According to r2SCAN+rVV10, KGdTeSe (space group #160) has an E_f of -1.8 eV/atom.
At the DFT (r2SCAN) level, La2Pd3Zn2 (space group #12) shows an E_f of -0.7 eV/atom.
According to r2SCAN+U, Hg2VF8 (space group #12) has an E_f of -2.3 eV/atom.
At the r2SCAN+rVV10 level, ordered Rb3AuI1.5Cl0.5 (space group #12) shows an E_f of -1.3 eV/atom.
At the r2SCAN+rVV10 level, In2Se (space group I41/amd) shows an E_f of -0.4 eV/atom.
According to DFT (r2SCAN), K5TaO4Cl2 (space group #38) has an E_f of -2.3 eV/atom.
At the DFT (r2SCAN) level, Y6Mg23Ge (space group #225) shows an E_f of -0.2 eV/atom.
At the DFT (r2SCAN) level, LiCuF4 (space group C2/m) shows an E_f of -2.1 eV/atom.
At the r2SCAN+rVV10 level, C4H12N6 (space group #14) shows an E_f of 0.0 eV/atom.
According to r2SCAN+U, AcAlPuO6 (space group #149) has an E_f of -3.1 eV/atom.
At the DFT (r2SCAN) level, Mn4ZnC2As (space group #187) shows an E_f of 0.0 eV/atom.
At the r2SCAN+rVV10 level, RbNaCeBr6 (space group #163) shows an E_f of -1.8 eV/atom.
According to r2SCAN+rVV10, CdInGaTeSe3 (space group P1) has an E_f of -0.6 eV/atom.
At the r2SCAN+U level, MnZrNbO6 (space group #102) shows an E_f of -3.0 eV/atom.
At the r2SCAN+rVV10 level, C18H14AuCl2PS (space group P-1) shows an E_f of 0.0 eV/atom.
At the DFT (r2SCAN) level, La4Re6O19 (space group I23) shows an E_f of -2.5 eV/atom.